[r²SCAN on PBEsol geometries] Ru (space group P63/mmc), randomly placed Si atoms on Ru sites, 3.1 per 100 lattice sites: approximate percentage of the projected density of states at E_F on Ru atoms = 100 %, approximate percentage of the projected density of states at E_F on Si atoms = 0.0 %
[HSE06 ΔSCF on r²SCAN+rVV10 geometries] clean (110) surface of InP, Cl atom (in Cl3Hf; bonded to Hf; Cl-Hf 2.28 Å) of the adsorbed product of the step HfCl4 → HfCl3* + Cl*, surface coverage 0.68 nm⁻² (remark: not checked against measurements; the product may have lower forms): Cl 2p3/2 binding energy minus that of Cl bonded to Hf in gaseous HfCl4 = -1.43 eV
[ωB97M-V/SMD//B3LYP-D4] Hf-O bond breaking by HF2⁻(aq) in HfO2 modeled as a Hf(OH)3-OHf(OH)3 cluster, 3 additional explicit waters, etchant concentration 1 mol/L, via initial coordination of the entering group to the metal (remark: this method missed its lab check; includes the metal's uptake of water; the metal may hold too few waters; forms with a further bridge, which can be much lower, were left out): electronic energy of the third intermediate relative to the separated reactants (with the bond whole and a new group other than water on the metal) = -262.0 kJ/mol, TS4 electronic energy relative to infinitely separated reactants (Hf-O bond scission) = -204.7 kJ mol⁻¹, electronic energy of the product complex relative to the isolated reactants = -212.6 kJ mol⁻¹
[r²SCAN+rVV10] Zr-substituted perovskite SrTiO3 (1 Zr on Ti sites per 4 formula units), pseudomorphic (001) layer, equibiaxial strain +3%, crystal symmetry P1, pseudocubic axis convention a ≤ b (remark: this method missed its lab check; for one orientation of the dopants; the cell is polar, so this may be a frozen ferroelectric's response; its symmetry isn't settled; r2SCAN+rVV10 missed a lab check of how strain shifts anatase's soft mode; omits the quantum motion that keeps real SrTiO3 non-polar): soft TO mode frequency for E ∥ a = 67 cm-1, soft-mode frequency ω_s in the b direction = 67 cm-1, soft-mode wavenumber along c = 18 cm-1, soft-mode fraction of the ionic dielectric constant along a = 0.17, fraction of the b-axis ionic permittivity due to the soft mode = 0.23, proportion of the ionic dielectric response along c arising from the soft phonon = 0.61
[scalar-relativistic ωB97M-V] Li + Os system (two neutral atoms in free space), lowest-lying state found, classical elastic scattering, repulsive part of the interaction, vs. relative kinetic energy (remark: not checked against measurements): transport cross-section σ_tr at E = 100 eV = 2.07 Å², transport cross-section σ_tr at E = 300 eV = 1.14 Å², transport cross-section σ_tr at E = 1000 eV = 0.524 Å², transport cross-section σ_tr at E = 3000 eV = 0.222 Å²
[r²SCAN+rVV10] Pca2₁ HfO2 with 6.25% Si on the cation sites, (111) film, +1% biaxial strain, Hf30Si2O64 SQS cell, homogeneous polarization switching via the tetragonal phase (remark: the tetragonal structure is distorted): mean anion–cation relative displacement = 0.390 angstrom, anion effective charge Z_eff averaged over its displacement = -1.91 e
[r²SCAN+rVV10] h-BN (space group P63/mmc), Fe on B's site (remark: this charge state isn't settled): d_min(Fe–N), q = +2 = 1.73 angstrom, off-center displacement of Fe (charge state +2) = 0.94 angstrom, d_min(Fe–N), q = +1 = 1.75 angstrom, off-center displacement of Fe (charge state +1) = 1.01 angstrom
[harmonic transition-state theory on RPBE//rev-vdW-DF2] CoI2(a) → CoI(a) + I(a) on the Si-terminated (111) face of CoSi2: log10 k_f(200 °C) in s⁻¹ = 9.0, log10 k_f(300 °C) in s⁻¹ = 9.6, log10 k_f(400 °C) in s⁻¹ = 10.0, base-10 logarithm of the per-site reverse rate constant in s⁻¹ at 300 °C and unit coverages = 8.6
[ωB97M-V//ωB97X-D3(BJ)] reactant complex of the gas-phase ligand exchange Rh(CH2CHCHCH2)Cp + AlH3 → RhH(CH2CHCHCH2) + AlH2Cp, calculated as a singlet (remark: not checked against measurements): H_rel (298 K, separated reactants as zero) = -95.2 kJ mol⁻¹
[PBEsol Born charges] amorphous SiO2 surface carrying 4.1 × 10¹⁴ OH/cm², cell's unreacted O-H bonds (1, held in place) around the step O-H* + O-HfCl3* → (O)2HfCl2* + HCl (earlier: HfCl4 binds at O-H and loses Cl as HCl), 1.5 nm² per periodic cell (remark: not checked against measurements; one small patch, and a learned potential made the glass; the product may have lower forms; rough, from few k-points): total infrared stretching intensity after the reaction step, polarised perpendicular to the surface = 0.0 km/mol
[r²SCAN+rVV10] TiO2:Mg (rutile, 1 Mg_Ti + 1 V_O in 16 f.u.), most stable configuration found, cell and ions fully relaxed, Cm symmetry, ideal rutile axes (a ≤ b) (remark: not checked against measurements; the cell is polar, so this may be a frozen ferroelectric's response; undoped rutile TiO2 comes out much too soft; includes local shifts around the defects): P_ionic from formal oxidation states = 8.8 μC/cm2
[r2SCAN] SiGe (F-43m) with B on 0.926% of the Si sites (2.2×10²⁰ cm⁻³), ordered alloy, periodic array of neutral dopants, at the undoped r2SCAN lattice (remark: the same calculation in HSE06 missed its lab check): change in m_opt with SOC relative to without SOC (undoped host, RBA, matched hole density) = 18 %